[optPBE-vdW] Mg4ZnS3Se2 (R3m), +1% biaxial strain in the (0001) plane: E_strain = 1.440 meV atom⁻¹, average in-plane normal stress (+ tensile, − compressive) = 1.018 GPa